DFT results

Calculations on a N-site vacancy next to a C-on-B substitution in c-BN (charge +1, C3v symmetry, atom: the defect's C, with 3 N as neighbours) with PBEsol at r²SCAN's lattice yield a single-atom (Einstein) wavenumber (stiffest axis, with all other atoms held) of 916 cm-1.

With RPBE//rev-vdW-DF2, we obtain for the step in which adsorbed CHCHCC(O)CH2CH2CC and adsorbed O react to give adsorbed CCHCC(O)CH2CH2CC and adsorbed OH on Ir(100) (remark: not checked against measurements) a reaction energy (each species adsorbed separately) of 0.20 eV.